First-principles data

Task: estimate the r2SCAN result for Pt4CaGe2 in P4_2/mnm.
Answer: CIELAB lightness L* 81, a* -3, b* 7 and CIELAB chroma C* 7

Task: estimate the r2SCAN+rVV10 result for Zr2NiTe4 in Cm.
Answer: CIELAB lightness L* 70, a* -1, b* -1 and CIELAB chroma C* 1

Q: What does r2SCAN give for AlCo2Fe2 in R-3m?
A: The CIELAB lightness L* is 78, the a* is 2, the b* is 5 and the CIELAB chroma C* is 5.

Task: estimate the r2SCAN result for Ag5PdSc6 in Cmmm.
Answer: CIELAB lightness L* 66, a* 13, b* 2 and CIELAB chroma C* 13

Task: estimate the r2SCAN result for Sn2Ni4Sr in I4/mcm.
Answer: CIELAB lightness L* 69, a* 2, b* 3 and CIELAB chroma C* 4

Q: What does r2SCAN give for Pt9Hf2Sc in P4/mmm?
A: The CIELAB lightness L* is 79, the a* is 5, the b* is -3 and the CIELAB chroma C* is 6.

Q: What does r2SCAN give for AlPt6Hf in P4/mmm?
A: The CIELAB lightness L* is 80, the a* is 5, the b* is -2 and the CIELAB chroma C* is 5.

Task: estimate the r2SCAN+rVV10 result for LaPTe in P21/m.
Answer: CIELAB lightness L* 66, a* -1, b* -2 and CIELAB chroma C* 2

Task: estimate the r2SCAN result for In3RhMg3 in C2/m.
Answer: CIELAB lightness L* 85, a* 0.00, b* -1 and CIELAB chroma C* 1

Q: What does r2SCAN give for Ti2Zr in Cmcm?
A: The CIELAB lightness L* is 82, the a* is 0.00, the b* is 1 and the CIELAB chroma C* is 1.

Task: estimate the r2SCAN result for InPd2Sr2 in Fdd2.
Answer: CIELAB lightness L* 80, a* 1, b* 9 and CIELAB chroma C* 9

Q: What does r2SCAN give for Al3AuNb12 in Pmmm?
A: The CIELAB lightness L* is 82, the a* is 3, the b* is 4 and the CIELAB chroma C* is 4.

Task: estimate the r2SCAN result for IrRhV in Cmcm.
Answer: CIELAB lightness L* 87, a* -1, b* 1 and CIELAB chroma C* 1

Task: estimate the r2SCAN result for Nb2TaTi2B6 in Cmmm.
Answer: CIELAB lightness L* 75, a* 1, b* 3 and CIELAB chroma C* 3

Task: estimate the r2SCAN+rVV10 result for AuF in P21/m.
Answer: CIELAB lightness L* 66, a* -1, b* 3 and CIELAB chroma C* 3

Task: estimate the r2SCAN result for ScGaAl in Pnma.
Answer: CIELAB lightness L* 77, a* 1, b* -1 and CIELAB chroma C* 1

Task: estimate the r2SCAN result for Zr5Sb3N in P6_3/mcm.
Answer: CIELAB lightness L* 76, a* 4, b* 1 and CIELAB chroma C* 4

Task: estimate the r2SCAN result for Al3AgCu4 in Pmma.
Answer: CIELAB lightness L* 82, a* -2, b* -2 and CIELAB chroma C* 3

Q: What does r2SCAN+rVV10 give for SnCuBaP in P4/nmm?
A: The CIELAB lightness L* is 72, the a* is 11, the b* is 14 and the CIELAB chroma C* is 18.

Q: What does r2SCAN give for Sc2Mg2Ni in I4/mmm?
A: The CIELAB lightness L* is 80, the a* is 1, the b* is 6 and the CIELAB chroma C* is 6.

Task: estimate the r2SCAN result for AuCu2Pd6 in Fmmm.
Answer: CIELAB lightness L* 85, a* 0.00, b* 6 and CIELAB chroma C* 6

Q: What does r2SCAN+rVV10 give for Ba2CuAgP2 in P-6m2?
A: The CIELAB lightness L* is 72, the a* is -3, the b* is 5 and the CIELAB chroma C* is 6.

Task: estimate the r2SCAN result for Ga2Nb3TaB2 in P3m1.
Answer: CIELAB lightness L* 73, a* 2, b* -2 and CIELAB chroma C* 3

Task: estimate the r2SCAN result for AgPdBa3 in Cmcm.
Answer: CIELAB lightness L* 73, a* -5, b* 16 and CIELAB chroma C* 17

Task: estimate the r2SCAN result for InZnNb2 in P4/mmm.
Answer: CIELAB lightness L* 75, a* 1, b* -1 and CIELAB chroma C* 2

Task: estimate the r2SCAN result for YbZn2 in Imma.
Answer: CIELAB lightness L* 86, a* -3, b* 5 and CIELAB chroma C* 5

Task: estimate the r2SCAN result for Ga3Ag2Mg3 in Cmcm.
Answer: CIELAB lightness L* 86, a* 1, b* -3 and CIELAB chroma C* 3

Q: What does r2SCAN give for AuPd8 in I4/mmm?
A: The CIELAB lightness L* is 86, the a* is 0.00, the b* is 4 and the CIELAB chroma C* is 4.

Q: What does r2SCAN give for VRuRhPt in Pmmm?
A: The CIELAB lightness L* is 88, the a* is -1, the b* is -1 and the CIELAB chroma C* is 2.

Task: estimate the r2SCAN result for MgSc6Y in P-6m2.
Answer: CIELAB lightness L* 79, a* 0.00, b* -3 and CIELAB chroma C* 3

Task: estimate the r2SCAN result for Pt4La2GeP3 in P-4m2.
Answer: CIELAB lightness L* 72, a* -1, b* -1 and CIELAB chroma C* 1

Q: What does r2SCAN give for AlPd6Ba2P in R-3m?
A: The CIELAB lightness L* is 75, the a* is 1, the b* is -2 and the CIELAB chroma C* is 2.